Relaxed structures from a DFT study of Al(acac)(CH3)2 adsorbed on Pt(111)

They can include metastable forms and reference structures, such as a clean host or a free molecule. Learned potentials proposed many of the starting structures, and made any amorphous part.

A slab (AlC7H13O2Pt100), relaxed in rev-vdW-DF2 with the first 50 atoms held:
123
Lattice="13.9799 0 0 -6.99 12.107 0 0 0 25" pbc="T T F"
Pt 0 0 6
Pt 2.796 0 6
Pt 5.592 0 6
Pt 8.388 0 6
Pt 11.184 0 6
Pt -1.398 2.421 6
Pt 1.398 2.421 6
Pt 4.194 2.421 6
Pt 6.99 2.421 6
Pt 9.786 2.421 6
Pt -2.796 4.843 6
Pt 0 4.843 6
Pt 2.796 4.843 6
Pt 5.592 4.843 6
Pt 8.388 4.843 6
Pt -4.194 7.264 6
Pt -1.398 7.264 6
Pt 1.398 7.264 6
Pt 4.194 7.264 6
Pt 6.99 7.264 6
Pt -5.592 9.686 6
Pt -2.796 9.686 6
Pt 0 9.686 6
Pt 2.796 9.686 6
Pt 5.592 9.686 6
Pt 0 1.614 8.283
Pt 2.796 1.614 8.283
Pt 5.592 1.614 8.283
Pt 8.388 1.614 8.283
Pt 11.184 1.614 8.283
Pt -1.398 4.036 8.283
Pt 1.398 4.036 8.283
Pt 4.194 4.036 8.283
Pt 6.99 4.036 8.283
Pt 9.786 4.036 8.283
Pt -2.796 6.457 8.283
Pt 0 6.457 8.283
Pt 2.796 6.457 8.283
Pt 5.592 6.457 8.283
Pt 8.388 6.457 8.283
Pt -4.194 8.878 8.283
Pt -1.398 8.878 8.283
Pt 1.398 8.878 8.283
Pt 4.194 8.878 8.283
Pt 6.99 8.878 8.283
Pt -5.592 11.3 8.283
Pt -2.796 11.3 8.283
Pt 0 11.3 8.283
Pt 2.796 11.3 8.283
Pt 5.592 11.3 8.283
Pt 1.403 0.811 10.538
Pt 4.207 0.812 10.53
Pt 12.575 0.804 10.532
Pt 0.005 3.228 10.535
Pt 2.815 3.216 10.54
Pt 11.177 3.216 10.535
Pt 1.406 5.644 10.52
Pt 4.2 5.634 10.518
Pt 6.998 5.649 10.53
Pt 9.802 5.646 10.528
Pt -1.381 5.655 10.534
Pt -2.774 8.078 10.537
Pt 2.8 8.081 10.534
Pt 5.606 8.077 10.532
Pt 8.406 8.076 10.536
Pt -4.17 10.498 10.536
Pt 7.002 10.502 10.531
Pt 7.014 0.835 10.643
Pt 9.759 0.791 10.595
Pt 5.62 3.205 10.59
Pt 8.377 3.211 10.576
Pt 0.012 8.116 10.572
Pt -1.358 10.5 10.561
Pt 1.407 10.522 10.595
Pt 4.179 10.488 10.575
Pt 0.015 0.012 12.835
Pt 2.78 0.006 12.834
Pt 11.215 0.035 12.843
Pt -1.374 2.43 12.832
Pt 1.408 2.425 12.837
Pt 9.817 2.428 12.836
Pt -2.761 4.845 12.83
Pt 0.016 4.833 12.837
Pt 2.81 4.833 12.832
Pt 5.59 4.882 12.811
Pt 8.447 4.897 12.791
Pt 1.401 7.214 12.779
Pt 4.23 7.248 12.789
Pt -4.156 7.284 12.826
Pt -1.379 7.258 12.832
Pt 7.023 7.283 12.825
Pt -5.568 9.695 12.83
Pt -2.782 9.684 12.831
Pt 5.652 9.698 12.829
Pt -1.452 12.102 12.809
Pt 4.192 2.442 12.877
Pt 2.884 9.687 12.879
Pt 0.041 9.703 12.974
Pt 8.382 0.009 13.089
Pt 7.027 2.528 13.139
Al 5.659 1.2 14.938
O 2.661 9.098 14.969
C 0.5 10.135 15.001
C 7.364 3.243 15.103
H 7.996 4.146 15.058
C 0.963 11.594 15.163
C 1.479 9.114 15.404
H -0.46 10.012 15.521
H 3.126 11.337 15.537
H 6.422 3.541 15.59
O 6.952 0.236 15.679
H 7.895 2.48 15.683
H 9.455 0.845 15.897
C 2.256 11.875 15.926
H 3.907 2.75 16.058
H 0.135 7.63 16.139
C 4.385 1.79 16.304
H 3.584 1.041 16.404
C 1.086 8.101 16.434
H 1.866 7.34 16.548
H 2.093 11.592 16.983
H 4.896 1.886 17.276
H 0.91 8.608 17.398

A slab (AlC7H13O2Pt100), relaxed in rev-vdW-DF2 with the first 50 atoms held:
123
Lattice="13.9799 0 0 -6.99 12.107 0 0 0 25" pbc="T T F"
Pt 0 0 6
Pt 2.796 0 6
Pt 5.592 0 6
Pt 8.388 0 6
Pt 11.184 0 6
Pt -1.398 2.421 6
Pt 1.398 2.421 6
Pt 4.194 2.421 6
Pt 6.99 2.421 6
Pt 9.786 2.421 6
Pt -2.796 4.843 6
Pt 0 4.843 6
Pt 2.796 4.843 6
Pt 5.592 4.843 6
Pt 8.388 4.843 6
Pt -4.194 7.264 6
Pt -1.398 7.264 6
Pt 1.398 7.264 6
Pt 4.194 7.264 6
Pt 6.99 7.264 6
Pt -5.592 9.686 6
Pt -2.796 9.686 6
Pt 0 9.686 6
Pt 2.796 9.686 6
Pt 5.592 9.686 6
Pt 0 1.614 8.283
Pt 2.796 1.614 8.283
Pt 5.592 1.614 8.283
Pt 8.388 1.614 8.283
Pt 11.184 1.614 8.283
Pt -1.398 4.036 8.283
Pt 1.398 4.036 8.283
Pt 4.194 4.036 8.283
Pt 6.99 4.036 8.283
Pt 9.786 4.036 8.283
Pt -2.796 6.457 8.283
Pt 0 6.457 8.283
Pt 2.796 6.457 8.283
Pt 5.592 6.457 8.283
Pt 8.388 6.457 8.283
Pt -4.194 8.878 8.283
Pt -1.398 8.878 8.283
Pt 1.398 8.878 8.283
Pt 4.194 8.878 8.283
Pt 6.99 8.878 8.283
Pt -5.592 11.3 8.283
Pt -2.796 11.3 8.283
Pt 0 11.3 8.283
Pt 2.796 11.3 8.283
Pt 5.592 11.3 8.283
Pt 6.998 0.809 10.533
Pt 9.799 0.81 10.54
Pt 8.399 3.222 10.531
Pt -1.378 5.637 10.543
Pt 4.19 5.63 10.535
Pt 6.982 5.627 10.538
Pt 9.79 5.637 10.523
Pt -2.802 8.067 10.526
Pt 0.009 8.067 10.532
Pt 2.81 8.062 10.531
Pt 5.599 8.058 10.537
Pt 8.386 8.054 10.532
Pt -4.19 10.494 10.529
Pt -1.394 10.493 10.53
Pt 1.41 10.489 10.537
Pt 4.209 10.496 10.536
Pt 6.998 10.487 10.521
Pt 1.415 0.819 10.556
Pt 4.202 0.827 10.58
Pt 12.598 0.832 10.568
Pt 0.041 3.22 10.594
Pt 5.561 3.211 10.588
Pt 11.23 3.212 10.58
Pt 1.396 5.62 10.565
Pt 2.811 3.186 10.669
Pt 7.023 2.418 12.815
Pt 9.803 2.413 12.838
Pt 5.614 4.841 12.838
Pt 8.391 4.833 12.837
Pt 11.148 4.851 12.8
Pt 7.002 7.249 12.837
Pt -1.404 7.293 12.801
Pt 1.424 7.297 12.822
Pt 4.217 7.262 12.831
Pt 9.788 7.252 12.833
Pt 8.402 9.642 12.824
Pt -2.781 9.667 12.829
Pt 0.023 9.682 12.829
Pt 2.815 9.681 12.829
Pt 5.6 9.659 12.83
Pt -4.169 12.048 12.816
Pt 6.997 12.03 12.785
Pt -1.368 12.075 12.809
Pt 1.421 12.102 12.828
Pt 4.206 12.09 12.83
Pt 0.033 4.893 12.882
Pt 2.814 4.873 12.859
Pt 1.386 2.327 13.038
Pt -1.367 2.43 12.989
Pt 4.226 2.382 13.183
C -0.703 2.571 14.996
O -0.459 4.958 14.983
C 0.796 2.208 15.091
Al 3.03 3.908 15.063
H 0.305 0.075 15.24
H 5.076 0.872 15.187
C 4.692 1.904 15.181
H 12.669 1.819 15.52
C -0.979 3.935 15.488
H 2.019 0.462 15.558
H 5.474 2.578 15.555
C 0.987 0.819 15.688
O 1.588 3.12 15.732
H 3.82 1.9 15.86
H 5.011 5.16 16.109
C 3.983 4.934 16.428
H 11.159 3.621 16.501
H 3.468 5.895 16.585
C -1.85 4.107 16.69
H 0.774 0.887 16.771
H -1.998 5.169 16.917
H 4.015 4.398 17.39
H -1.393 3.593 17.552

A slab (AlC7H13O2Pt100), relaxed in rev-vdW-DF2 with the first 50 atoms held:
123
Lattice="13.9799 0 0 -6.99 12.107 0 0 0 25" pbc="T T F"
Pt 0 0 6
Pt 2.796 0 6
Pt 5.592 0 6
Pt 8.388 0 6
Pt 11.184 0 6
Pt -1.398 2.421 6
Pt 1.398 2.421 6
Pt 4.194 2.421 6
Pt 6.99 2.421 6
Pt 9.786 2.421 6
Pt -2.796 4.843 6
Pt 0 4.843 6
Pt 2.796 4.843 6
Pt 5.592 4.843 6
Pt 8.388 4.843 6
Pt -4.194 7.264 6
Pt -1.398 7.264 6
Pt 1.398 7.264 6
Pt 4.194 7.264 6
Pt 6.99 7.264 6
Pt -5.592 9.686 6
Pt -2.796 9.686 6
Pt 0 9.686 6
Pt 2.796 9.686 6
Pt 5.592 9.686 6
Pt 0 1.614 8.283
Pt 2.796 1.614 8.283
Pt 5.592 1.614 8.283
Pt 8.388 1.614 8.283
Pt 11.184 1.614 8.283
Pt -1.398 4.036 8.283
Pt 1.398 4.036 8.283
Pt 4.194 4.036 8.283
Pt 6.99 4.036 8.283
Pt 9.786 4.036 8.283
Pt -2.796 6.457 8.283
Pt 0 6.457 8.283
Pt 2.796 6.457 8.283
Pt 5.592 6.457 8.283
Pt 8.388 6.457 8.283
Pt -4.194 8.878 8.283
Pt -1.398 8.878 8.283
Pt 1.398 8.878 8.283
Pt 4.194 8.878 8.283
Pt 6.99 8.878 8.283
Pt -5.592 11.3 8.283
Pt -2.796 11.3 8.283
Pt 0 11.3 8.283
Pt 2.796 11.3 8.283
Pt 5.592 11.3 8.283
Pt 1.401 0.805 10.539
Pt 4.197 0.793 10.527
Pt 9.795 0.802 10.54
Pt 12.593 0.806 10.537
Pt 0.013 3.247 10.543
Pt 2.795 3.227 10.518
Pt 11.198 3.231 10.535
Pt 9.796 5.648 10.528
Pt -1.383 5.652 10.548
Pt -2.777 8.062 10.538
Pt 5.589 8.067 10.534
Pt 8.398 8.066 10.53
Pt -4.184 10.482 10.538
Pt -1.384 10.479 10.529
Pt 1.399 10.488 10.532
Pt 4.194 10.483 10.533
Pt 6.997 10.487 10.538
Pt 6.991 0.829 10.573
Pt 5.603 3.236 10.585
Pt 8.389 3.222 10.558
Pt 4.213 5.638 10.566
Pt 6.976 5.638 10.579
Pt 1.399 5.69 10.596
Pt 0.025 8.055 10.592
Pt 2.776 8.051 10.578
Pt 11.205 0 12.834
Pt -1.381 2.409 12.835
Pt 1.392 2.385 12.835
Pt 4.163 2.362 12.798
Pt 9.823 2.416 12.818
Pt -2.772 4.839 12.839
Pt 2.8 4.783 12.793
Pt 8.442 4.867 12.81
Pt -4.179 7.268 12.838
Pt -1.403 7.261 12.844
Pt 4.207 7.298 12.81
Pt 7.028 7.289 12.822
Pt -5.581 9.683 12.838
Pt -2.791 9.671 12.84
Pt -0.005 9.693 12.822
Pt 2.823 9.697 12.82
Pt 5.609 9.691 12.834
Pt -4.198 12.075 12.837
Pt -1.412 12.073 12.827
Pt 1.423 12.083 12.827
Pt 6.997 12.093 12.839
Pt 6.996 2.385 12.902
Pt -0.006 4.826 12.871
Pt 5.604 4.865 12.982
Pt 1.403 7.28 13.188
O 7.188 2.741 15.035
Al 2.022 5.415 14.969
H 4.739 3.578 15.05
C 5.485 4.392 15.122
C 1.188 7.864 15.202
H 1.048 8.955 15.202
C 6.771 3.81 15.552
C 4.915 5.613 15.648
H 0.297 7.397 15.641
H 6.734 6.803 15.672
O 3.645 5.713 15.808
H 2.089 7.672 15.811
H 5.2 7.717 15.766
H -0.218 4.821 16.099
C 5.717 6.8 16.084
H 8.206 5.202 16.28
C 0.845 4.716 16.363
H 1.044 3.64 16.493
C 7.601 4.366 16.672
H 8.29 3.589 17.022
H 5.765 6.813 17.187
H 1.022 5.218 17.327
H 6.99 4.746 17.5

A slab (AlC7H13O2Pt100), relaxed in rev-vdW-DF2 with the first 50 atoms held:
123
Lattice="13.9799 0 0 -6.99 12.107 0 0 0 25" pbc="T T F"
Pt 0 0 6
Pt 2.796 0 6
Pt 5.592 0 6
Pt 8.388 0 6
Pt 11.184 0 6
Pt -1.398 2.421 6
Pt 1.398 2.421 6
Pt 4.194 2.421 6
Pt 6.99 2.421 6
Pt 9.786 2.421 6
Pt -2.796 4.843 6
Pt 0 4.843 6
Pt 2.796 4.843 6
Pt 5.592 4.843 6
Pt 8.388 4.843 6
Pt -4.194 7.264 6
Pt -1.398 7.264 6
Pt 1.398 7.264 6
Pt 4.194 7.264 6
Pt 6.99 7.264 6
Pt -5.592 9.686 6
Pt -2.796 9.686 6
Pt 0 9.686 6
Pt 2.796 9.686 6
Pt 5.592 9.686 6
Pt 0 1.614 8.283
Pt 2.796 1.614 8.283
Pt 5.592 1.614 8.283
Pt 8.388 1.614 8.283
Pt 11.184 1.614 8.283
Pt -1.398 4.036 8.283
Pt 1.398 4.036 8.283
Pt 4.194 4.036 8.283
Pt 6.99 4.036 8.283
Pt 9.786 4.036 8.283
Pt -2.796 6.457 8.283
Pt 0 6.457 8.283
Pt 2.796 6.457 8.283
Pt 5.592 6.457 8.283
Pt 8.388 6.457 8.283
Pt -4.194 8.878 8.283
Pt -1.398 8.878 8.283
Pt 1.398 8.878 8.283
Pt 4.194 8.878 8.283
Pt 6.99 8.878 8.283
Pt -5.592 11.3 8.283
Pt -2.796 11.3 8.283
Pt 0 11.3 8.283
Pt 2.796 11.3 8.283
Pt 5.592 11.3 8.283
Pt 1.397 0.803 10.523
Pt 6.988 0.818 10.545
Pt 9.78 0.807 10.538
Pt 12.575 0.807 10.537
Pt -0.004 3.235 10.527
Pt 8.377 3.238 10.54
Pt 11.177 3.233 10.537
Pt -1.384 5.653 10.537
Pt 9.788 5.651 10.539
Pt -2.789 8.069 10.536
Pt 0.012 8.065 10.535
Pt 2.808 8.062 10.537
Pt -4.186 10.488 10.525
Pt -1.398 10.502 10.536
Pt 1.395 10.492 10.539
Pt 4.196 10.485 10.534
Pt 6.993 10.483 10.533
Pt 4.199 0.838 10.564
Pt 2.811 3.233 10.579
Pt 5.583 3.23 10.583
Pt 1.44 5.626 10.598
Pt 4.194 5.63 10.591
Pt 6.992 5.671 10.567
Pt 5.61 8.053 10.568
Pt 8.382 8.056 10.563
Pt 5.591 0.002 12.837
Pt 8.38 0.003 12.834
Pt 11.17 -0.001 12.831
Pt 1.342 2.397 12.781
Pt 9.788 2.417 12.832
Pt 12.563 2.421 12.828
Pt -2.793 4.846 12.833
Pt -0.011 4.842 12.839
Pt 8.415 4.849 12.834
Pt -4.168 7.273 12.827
Pt -1.382 7.266 12.837
Pt 1.398 7.27 12.834
Pt 4.204 7.277 12.821
Pt -5.575 9.696 12.809
Pt -2.782 9.686 12.831
Pt 0.001 9.688 12.832
Pt 2.789 9.688 12.832
Pt 5.579 9.7 12.821
Pt -4.199 12.088 12.803
Pt 6.972 12.095 12.82
Pt 6.992 2.417 12.859
Pt 5.654 4.854 12.871
Pt 4.134 2.392 13.01
Pt 2.823 4.822 13.033
Pt 7.013 7.308 13.039
C 2.981 4.087 15.07
C 7.119 7.606 15.09
C 3.767 2.79 15.168
Al 6.066 4.267 15.239
H 1.918 3.936 15.297
H 7.457 8.631 15.289
H 1.974 1.556 15.363
H 7.841 6.886 15.495
H 6.116 7.446 15.503
H 3.525 0.692 15.631
O 5.024 2.84 15.614
C 3.515 5.29 15.69
C 2.989 1.64 15.779
H 8.583 4.7 15.771
H 1.569 6.224 15.832
O 4.765 5.468 15.892
H 2.971 7.336 15.987
C 2.587 6.334 16.225
C 7.716 4.259 16.287
H 7.972 3.211 16.513
H 2.916 1.829 16.866
H 7.574 4.793 17.241
H 2.565 6.239 17.325

A slab (AlC7H13O2Pt100), relaxed in rev-vdW-DF2 with the first 50 atoms held:
123
Lattice="13.9799 0 0 -6.99 12.107 0 0 0 25" pbc="T T F"
Pt 0 0 6
Pt 2.796 0 6
Pt 5.592 0 6
Pt 8.388 0 6
Pt 11.184 0 6
Pt -1.398 2.421 6
Pt 1.398 2.421 6
Pt 4.194 2.421 6
Pt 6.99 2.421 6
Pt 9.786 2.421 6
Pt -2.796 4.843 6
Pt 0 4.843 6
Pt 2.796 4.843 6
Pt 5.592 4.843 6
Pt 8.388 4.843 6
Pt -4.194 7.264 6
Pt -1.398 7.264 6
Pt 1.398 7.264 6
Pt 4.194 7.264 6
Pt 6.99 7.264 6
Pt -5.592 9.686 6
Pt -2.796 9.686 6
Pt 0 9.686 6
Pt 2.796 9.686 6
Pt 5.592 9.686 6
Pt 0 1.614 8.283
Pt 2.796 1.614 8.283
Pt 5.592 1.614 8.283
Pt 8.388 1.614 8.283
Pt 11.184 1.614 8.283
Pt -1.398 4.036 8.283
Pt 1.398 4.036 8.283
Pt 4.194 4.036 8.283
Pt 6.99 4.036 8.283
Pt 9.786 4.036 8.283
Pt -2.796 6.457 8.283
Pt 0 6.457 8.283
Pt 2.796 6.457 8.283
Pt 5.592 6.457 8.283
Pt 8.388 6.457 8.283
Pt -4.194 8.878 8.283
Pt -1.398 8.878 8.283
Pt 1.398 8.878 8.283
Pt 4.194 8.878 8.283
Pt 6.99 8.878 8.283
Pt -5.592 11.3 8.283
Pt -2.796 11.3 8.283
Pt 0 11.3 8.283
Pt 2.796 11.3 8.283
Pt 5.592 11.3 8.283
Pt 1.411 0.796 10.518
Pt 4.21 0.796 10.535
Pt 7.011 0.79 10.537
Pt 12.577 0.789 10.543
Pt 0.014 3.224 10.527
Pt 2.819 3.225 10.522
Pt 5.605 3.228 10.53
Pt 8.394 3.218 10.531
Pt 11.185 3.226 10.532
Pt -1.395 5.65 10.536
Pt 1.41 5.654 10.53
Pt 4.213 5.684 10.549
Pt 6.989 5.67 10.535
Pt 9.785 5.651 10.538
Pt -2.796 8.072 10.538
Pt 0.01 8.069 10.536
Pt 8.371 8.066 10.542
Pt -4.2 10.482 10.537
Pt -1.386 10.486 10.54
Pt 9.815 0.78 10.577
Pt 2.82 8.069 10.586
Pt 1.427 10.474 10.553
Pt 4.2 10.486 10.622
Pt 6.961 10.462 10.563
Pt 5.554 8.11 10.694
Pt 0.07 0.026 12.764
Pt -1.375 2.442 12.793
Pt 1.424 2.415 12.816
Pt 4.222 2.395 12.828
Pt 7.013 2.399 12.827
Pt 9.793 2.426 12.827
Pt -2.793 4.846 12.828
Pt 0.002 4.843 12.822
Pt 2.795 4.787 12.78
Pt 5.625 4.808 12.801
Pt 8.399 4.834 12.826
Pt -4.191 7.261 12.833
Pt -1.401 7.259 12.832
Pt 1.385 7.252 12.821
Pt -5.579 9.675 12.828
Pt -2.785 9.675 12.832
Pt -0.003 9.678 12.838
Pt -4.158 12.093 12.832
Pt -1.384 12.094 12.839
Pt 1.405 12.092 12.845
Pt 6.997 7.255 12.856
Pt 2.768 9.647 12.942
Pt 11.201 0.045 12.98
Pt 4.171 7.173 13.07
Pt 5.577 9.718 13.113
C 3.914 6.491 15.022
C 5.54 10.803 15.028
H 3.744 5.403 15.062
H 6.56 11.201 15.11
C 4.505 11.904 15.145
H 12.975 1.402 15.32
Al 2.647 9.923 15.387
H 3.053 7.004 15.466
H 11.275 1.883 15.648
H 4.84 6.729 15.556
O 3.292 11.592 15.613
C 12.019 1.083 15.76
C 5.355 9.57 15.764
H 7.482 9.199 15.869
O 4.192 9.148 16.1
H 0.199 10.027 16.111
H 6.453 7.775 16.217
H 0.786 8.357 16.214
C 6.547 8.863 16.333
C 1.062 9.407 16.398
H 12.167 0.902 16.841
H 6.577 9.075 17.416
H 1.236 9.535 17.479
